Computed values

r2SCAN+rVV10 run on tetragonal BaH4I4Sr3 in P4mm, tetragonal finished: ΔE_f = -1.40 eV atom⁻¹
r2SCAN+rVV10 run on rhombohedral nickel selenide finished: ΔE_f = -0.35 eV atom⁻¹ [lab value: NiSe (phase not stated): formation enthalpy -14.1 kcal/mol (298 K)]